{"compound": "CuBiZrS4 (copper bismuth zirconium sulfide)", "space_group": "No. 74", "system": "at 2 GPa", "method": "M06", "computed E_g [eV]": 1.5}
{"compound": "CsRbNa2BrCl3", "space_group": "Cm", "method": "PBEsol+D3(BJ)", "m_e* [m_e]": 0.40}
{"compound": "cubic ReO3", "system": "+1.5% uniaxial strain along [111]", "method": "DFT (PBEsol)", "in-plane ρ_0 × λ (⊥ c) [10⁻¹⁶ Ω m²]": 13.19, "ρ_0λ along c [10⁻¹⁶ Ω m²]": 12.77, "strain energy per atom [meV per atom]": 1.803, "longitudinal stress in uniaxial tension (+) or compression (−) [GPa]": 2.952}
{"compound": "GaB4P5", "space_group": "No. 160", "method": "DFT (PBEsol)", "C33 [GPa]": 330.6, "C44 [GPa]": 72.75, "Poisson's ratio ν_H in the Hill approximation": 0.234, "empirically predicted hardness H_V [GPa]": 13.37, "longitudinal sound velocity v_l (polycrystalline) [km/s]": 8.628, "v_t (polycrystal) [km/s]": 5.083}